Within r²SCAN, HfS2BrCl (No. 1) (remark: doubtful: it includes the strain energy of another functional's geometry) is found to have an energy of mixing ΔE_mix (reference states: HfS2Br2 and HfS2Cl2, both in space group P-1) of 3.907 meV per atom.
Within HISS, Hf2S4BrCl3 (No. 1) (remark: doubtful: it includes the strain energy of another functional's geometry) is found to have an energy of mixing ΔE_mix (reference states: HfS2Br2 and HfS2Cl2, both in space group P-1) of 1.913 meV per atom.